In experiments on ZnSe (F-43m), the ionisation energy is 6.82 eV (vacuum-cleaved surface). With r²SCAN, we obtain for a (11-20)-oriented surface of rhombohedral ZnSe (zinc selenide) (R3m, No. 160) (4.0-Å-thick slab) an ionisation energy of 6.19 eV.
Calculations on tetragonal NbCu2Ga (P4/mmm, No. 123) with BEEF-vdW yield an average volume per atom of 14.5 Å^3/atom.